Cd replacing Zn in cubic Mo3Zn (Pm-3n) (site fraction 1/8) was studied in HSE12s (remark: doubtful: the cell isn't fully relaxed), where its D(E) averaged from about 0.4 eV below to about 0.4 eV above E_F equals 0.427 states/eV per atom. Zn replacing Hg in stannite Cu2HgGeTe4 (site fraction 1/4) was studied in HSE06 hybrid DFT (remark: doubtful: it includes the strain energy of another functional's geometry), where its substitution energy E_sub equals -0.5 eV. Within SevenNet-0 (machine-learned potential), a neutral Cr-on-Al antisite in La3CrAl3Ge2 (P31m) (27-atom cell, from the pure elements) is found to have a formation enthalpy of 1.0 eV. The (11-20) surface of Ru2PtAg (R3m) (6.8 Å film) was studied in HSE06 hybrid DFT, where its theoretical energy band gap equals 0.0 eV. Within GGA-PBEsol, hexagonal Mg6RhBi2 (P-62m) is found to have an enthalpy of formation of -0.3 eV per atom. Within optB88-vdW, a neutral H interstitial in tetragonal VWIr2 (P4/mmm) (32-atom cell, chemical potentials of the pure elements) (remark: doubtful: it includes the strain energy of another functional's geometry) is found to have a formation enthalpy of 0.3 eV. Within HSE06 hybrid DFT, a sheet of LiCrBr4 (P2/m) (2 layers) is found to have an electron affinity χ of 5.0 eV. Within HSE06 hybrid DFT, Au replacing Fe in L12 Fe3Ga (site fraction 1/24) (remark: doubtful: the cells may differ in a second way, such as a distortion that only some of them made, so their differences needn't come from the stated change) is found to have a D(E) averaged from about 0.4 eV below to about 0.4 eV above E_F of 0.376 states/eV per atom, an electron spin polarization in an energy window around E_F of -25.71 %, a total spin magnetic moment of the cell of 65.87 Bohr magnetons and a largest single-site spin moment (m_max) of 3.127 Bohr magnetons. Cd substituting for Ca in CaMgY2Au4 (R-3m) (1 in 4) was studied in M06-SX, where its D(E) averaged from about 0.4 eV below to about 0.4 eV above E_F equals 0.398 states/eV per atom. orthorhombic PdAu2Al6 (Immm) was studied in GGA-PBEsol, where its volume equals 18 Å³ per atom. tetragonal CoCu5Al (I4mm) was studied in PBEsol+DMFT, where its maximum long-time d-shell magnetic moment in the paramagnetic phase equals 1.295 Bohr magnetons, its largest instantaneous d-electron local moment equals 1.725 Bohr magnetons and its mass enhancement m*/m equals 3.857. Within rVV10, orthorhombic TiSe5 (Cmcm) is found to have an enthalpy of formation of -0.5 eV per atom.